α-In₂Se₃-type Al₂S₂Se monolayer ordered S-Al-S-Al-Se upward, the polar form is the one with its fourfold metal below, in a form with sixfold metals and the middle anion off-centre, on its own relaxed lattice by PBEsol (remark: not checked against measurements) -> energy relative to the polar form 54.53 meV per 5-atom cell
gallium phosphide, Ga-on-P antisite, charge -2, atom: Ga with 4 Ga at 2.33 Å, part of the defect by HSE06 ΔSCF on r2SCAN geometries (remark: such values missed their lab check, which had only other elements; one k-point can split like atoms by about 0.3 eV) -> core-level Ga 2p binding-energy shift (relative to the perfect crystal) -2.69 eV
bare Ti(0001) surface, ordered monolayer of the thiol C6H6S (R-SH → RS* + ½ H2, R = phenyl) by r2SCAN+rVV10 on rev-vdW-DF2 geometries (remark: not checked against measurements; r2SCAN+rVV10's magnetism here may be an artefact; a small difference, which magnifies errors; at one density or more, a ring has leant over, and binds through its carbons; at one density or more, a packing with broken molecules is lower, so the layer may not last; at one density or more, without spin, though the layer may be magnetic) -> reaction energy per added molecule (on going from 3.37 to 3.85 per nm², negative if favourable) -8.9 eV
tetragonal strontium titanate (I4/mcm), Rh-for-Ti substitution, charge +1, spin 1, about C1 symmetry, nucleus: Rh with 6 O at 1.86 to 1.99 Å, part of the defect and with the most spin by r2SCAN on HSE06 geometries (remark: some of the distortion may be the host's own) -> net spin on the atom (in its Voronoi cell) 1.064 electrons
diamond cubic Si (Fd-3m), Au on Si's site next to S on Si's site, in its lowest form at each charge by r2SCAN (remark: the spin is unsure) -> transition level above valence band (+1/0) 0.35 eV, pressure coefficient of the transition level's height above the valence band (+1/0) -3 meV/GPa, pressure coefficient of the transition level's depth below the conduction band (+1/0) -14 meV/GPa
reaction Al(CH3CH(CH2)CH3)3Cl* + Cu* → Al(CH3CH(CH2)CH3)2Cl* + Cu(CH3CH(CH2)CH3)* on Al/Cu-terminated θ-CuAl2(101) by optB88-vdW//rev-vdW-DF2 (remark: this method puts whole depositions too far uphill; a bond is so stretched that an adsorbate may be little more than its pieces) -> reaction energy (each species adsorbed separately) -0.46 eV
H diffusion along the Σ7 (321)[-111] symmetric tilt grain boundary in bcc Mo by r2SCAN (remark: this method missed its lab check) -> segregation energy from its most stable site in bulk Mo (negative if bound) -0.80 eV
P-doped CdTe (F-43m, 2.3×10²⁰ cm⁻³, 1.56% of Te sites substituted), periodic impurity array (q = 0), undoped r2SCAN+rVV10 latt. params., w/o SOC by LAK on r2SCAN geometries (remark: not checked against measurements) -> Fermi level below the valence band edge (undoped host with as many holes in jellium) 0.080 eV
reaction Cu(dmap)* + H* → Cu* + Hdmap* on Al/Cu-terminated η2-CuAl(001) (axes b < c < a), Hdmap: 1-dimethylamino-2-propanol, dmap: 1-dimethylamino-2-propoxide by rev-vdW-DF2 (remark: the saddle is only one stage's, and another may be higher; DFT didn't follow the whole path) -> Cu-N distance in the transition state (breaking bond) 2.48 Å, O-H distance in the transition state (forming bond) 0.99 Å, magnitude of the transition state's imaginary frequency (rigid slab) 10 cm-1, net Bader charge on the adsorbate in the transition state -0.54 e, zero-point correction to the forward barrier 0.08 eV
a free-standing (-111) film of 6 cation layers cut from monoclinic (P21/c) Hf0.5Zr0.5O2, Hf and Zr in alternate planes, with 2 H2O taken up on each face, doped with 1 Ge for Hf per 44 Å² cell, dopants in the middle layers by PBEsol on r2SCAN+rVV10 geometries (remark: not checked against measurements) -> solution energy (taking up rutile GeO2 and giving off monoclinic HfO2) 1.008 eV per Ge
H elimination from adsorbed Ru(dmbd)(CO)₃, Ru(dmbd)(CO)₃* → Ru(CH₃C(CH₂)C(CH₂)CH₂)(CO)₃* + H*, on Ru(101̄5) at a NH precoverage of 5.9 nm⁻², 1.69 nm² cell, dmbd: 2,3-dimethylbutadiene by r2SCAN+rVV10//rev-vdW-DF2 (remark: the same calculation in rev-vdW-DF2 missed its lab check on clean surfaces' barriers; the layer rearranges into a higher form than its reference, and a lower one may exist; an adsorbed state may be short-lived; the barrier may be far too high, as the path may not begin at the reactant's lowest pose; the search may have missed a lower arrangement of the layer; further bonds break past the saddle) -> activation barrier from the adsorbed reactant 0.31 eV
reaction TaCp(CO)2* → Ta(CO)2* + (Cp)* on N-terminated ε-TaN(10-11) by RPBE//rev-vdW-DF2 (remark: a pose with a barely broken bond is lower; a much lower path may exist) -> activation barrier from the adsorbed reactant 1.32 eV
amorphous Ga-Zn mixed oxide with a molar Ga-to-Zn ratio of 1:2, Ga atom (bonded to 4 O; 3.30 Å from the defect) at interstitial H (charge -1; as H on metal; nearest metals Zn at 1.7 Å, Zn at 1.8 Å, Zn at 1.9 Å, Zn at 2.6 Å and Zn at 3.3 Å) by r2SCAN (remark: such values missed their lab check; a learned potential made the glass; usually not the lowest form at this charge) -> quadrupole coupling C_Q of ⁷¹Ga -16.8 MHz, field-gradient asymmetry η 0.52
adsorbed Ru monomer on Cu(111) with a quarter monolayer of Ru alloyed into the top layer by PBEsol (remark: the same calculation in r2SCAN+rVV10 missed its lab check on metal adatoms; functionals disagree on its spin; the added element's arrangement is assumed; one such structure, met by chance) -> adsorption energy from the free atom, once it has entered or rearranged the surface -5.342 eV
ferroelectric orthorhombic hafnium oxide, Sc-for-Hf substitution next to a Ta-for-Hf substitution, charge -1, spin 1/2, about C1 symmetry, nucleus: Hf with 7 O at 2.01 to 2.25 Å, 3.9 Å from the atom with the most spin by DD-PBE0 on HSE06 geometries (remark: hardly checked against measurements for such a metal; the electron may be partly the host's own; the isotropic part lacks core polarization) -> isotropic ¹⁷⁷Hf hyperfine coupling a 7.82 MHz, axial ¹⁷⁷Hf hyperfine coupling b (A∥ = a + 2b) 0.55 MHz
oxygen interstitial (O_i) in amorphous In-Zn oxide with In:Zn = 2:1 by r2SCAN (remark: a learned potential made the glass; not checked against measurements; it may sooner change its charge at most sites; a lower hop is often missed) -> standard deviation over sites of the lowest single-hop barrier (charge -2, the spare oxide ion moves on) 0.34 eV, standard deviation over sites of the lowest single-hop barrier (charge 0, the O-O bond passes to another pair of O) 0.26 eV
gaseous Fe(OAc)3, name: tris(acetato)iron by binary-encounter-Bethe (BEB) theory on G0W0 levels//ωB97X-D3(BJ) (remark: not checked against measurements) -> total electron-impact ionization cross section at 12 eV 0.306 Å², total electron-impact ionization cross section at 15 eV 2.04 Å², total electron-impact ionization cross section at 20 eV 6.99 Å², total electron-impact ionization cross section at 30 eV 15.2 Å², total electron-impact ionization cross section at 50 eV 23.1 Å², total electron-impact ionization cross section at 70 eV 25.7 Å²
α-quartz silica (P3₂21), Ge-for-Si substitution next to a Sn-for-Si substitution, charge -1, spin 1/2, about C1 symmetry, nucleus: O with 1 Si at 1.61 Å and 1 Ge at 1.75 Å, 3.33 Å from the atom with the most spin by DD-PBE0 on HSE06 geometries (remark: a lower, rearranged state exists) -> isotropic ¹⁷O hyperfine coupling a -33.9 MHz, axial ¹⁷O hyperfine coupling b (A∥ = a + 2b) -1.95 MHz, quadrupole coupling eQVzz/h of ¹⁷O -6.49 MHz, net spin on the atom (in its Voronoi cell) 0.036 electrons
bare MgO(100), Al atom (in C2H6Al; bonded to 2 C, and to 2 O and 2 Mg of the surface) of the adsorbed product of the step AlMe3 → AlMe2* + Me*, coverage 0.71 per nm² by r2SCAN ΔSCF on r2SCAN+rVV10 geometries (remark: its lab check passed, but had no case like this; its calibration, in a metal, may not carry over; the product may have lower forms) -> core-level Al 2p3/2 binding energy (from the vacuum level of the adsorbate-free surface, calibrated to one measured line) 77.40 eV
the reaction Ni(cyclo[CCHCHCHCH])* → Ni* + cyclo[CCHCHCHCH]* on Al-terminated Ni2Al3(10-11) by optB88-vdW//rev-vdW-DF2 (remark: the same calculation in rev-vdW-DF2 missed its lab check; the saddle is mainly another motion than the bond's breaking) -> activation barrier from the adsorbed reactant 1.39 eV
reaction AlH3(N(CH3)3)* → AlH3* + N(CH3)3* on Al-terminated γ-TiAl(110) precovered with 3.7 CH3CH(CH3)O per nm², 1.37 nm² surface supercell by harmonic transition-state theory on r2SCAN+rVV10//rev-vdW-DF2 (remark: the same calculation in rev-vdW-DF2 missed its lab check on clean surfaces' barriers; the layer rearranges into a higher form than its reference, and a lower one may exist; it may split as it lands; the search may have missed a lower arrangement of the layer; the barrier may be far too high, as the top wasn't joined to the reactant; no saddle, as the path falls straight to the products; the slab's lower magnetic state isn't used; may be too fast, as any rise to the separated fragments isn't counted) -> log10 of the forward rate constant in s⁻¹ (200 °C) 3.6, log10 of the forward rate constant in s⁻¹ (300 °C) 5.4, log10 of the forward rate constant in s⁻¹ (400 °C) 6.7
monoclinic arsenic triselenide, Li-for-As substitution, Wyckoff position 4e, coordinated by 3 Se at 2.42 Å on average by HSE06 -> distance from the Li atom to its nearest neighbour, Se (charge +2) 2.58 Å, displacement of the Li atom from the lattice site (charge +2) 1.96 Å, distance from the Li atom to its nearest neighbour, Se (charge 0) 2.59 Å, displacement of the Li atom from the lattice site (charge 0) 1.08 Å, distance from the Li atom to its nearest neighbour, Se (charge -2) 2.49 Å, displacement of the Li atom from the lattice site (charge -2) 0.25 Å
amorphous In-Ga oxide (In:Ga = 1:5), O atom (bonded to 2 Ga; 2.85 Å from the defect) at an O vacancy holding one H (charge -1; as H on metal; the missing O was bonded to 3 Ga; nearest metals Ga at 1.8 Å, Ga at 1.8 Å, Ga at 2.0 Å, Ga at 3.3 Å and Ga at 3.6 Å) by LAK on r2SCAN geometries (remark: such values missed their lab check; a learned potential made the glass; metals trap two of the electrons, and in HSE06 such forms are almost never as stable as charge +1) -> quadrupole coupling C_Q of ¹⁷O -6.54 MHz
H transfer to the surface (SiH₄* → SiH₃* + H*) on the Si-terminated (112) slab of tetragonal WSi₂ with a preadsorbed O layer of 14.5 atoms nm⁻², 1.24 nm² surface supercell by rev-vdW-DF2 (remark: not checked against measurements; the surface itself rearranges; the layer rearranges into a lower form than its reference; the layer has a lower arrangement that the search missed; may include a further rebuilding of the surface) -> reaction energy (each species adsorbed separately) -0.08 eV